## AuAsO$_4$ in C2/c, inner-shell 4f electrons of Au atoms, reference: gold, in space group 225
DFT-r2SCAN results
BE relative to the VBM: 84.68 eV
ΔBE: 0.68 eV
initial-state shift: -0.36 eV
final-state contribution to the core-level shift: 1.04 eV

## HgP$_2$ in R3m
HSE06+SOC results
thermopower of the undoped material at 600 K assuming DOS-proportional scattering: -515 μV K⁻¹
thermopower of the undoped material at 900 K assuming DOS-proportional scattering: -338 μV K⁻¹

## CaMn$_3$Sn$_4$O$_{12}$ in Im$\bar{3}$
r²SCAN+U and HSE06 results
remark: has imaginary modes
electronic contribution to the dielectric constant: 4.06
refractive index: 2.01
linear birefringence: 0.000
reflectance in the transparent region below the gap: 0.113
electronic polarisability: 28.7 Å³ per formula unit
max. polar LO freq.: 730 cm^-1

## AgCrSnSe$_4$ in Imma
DFT-r2SCAN results
Ag root mean square displacement (1D RMSD) at 0 K: 0.047 Å
Cr root mean square displacement (1D RMSD) at 0 K: 0.043 Å
Sn root mean square displacement (1D RMSD) at 0 K: 0.039 Å
Se root mean square displacement (1D RMSD) at 0 K: 0.042 Å